crystal  space group  method  result
calcium copper gold germanide (Ca₂CuAu₄Ge₃)  No. 115  r²SCAN  electrons per atom (filled shells, Ge 4p) 3.4; band centre from the Fermi level (filled shells, Ge 4p) -3.40 eV
GeNb₂Se₄  No. 14  r2SCAN+rVV10  electrons per atom (filled shells, Ge 4s) 1.4; band centre from the valence band top (filled shells, Ge 4s) -9.40 eV; electrons per atom (filled shells, Ge 4p) 2.5; electrons per atom (filled shells, Nb 4d) 4.2; band centre from the valence band top (filled shells, Nb 4d) -3.22 eV; electrons per atom (filled shells, Se 4p) 4.3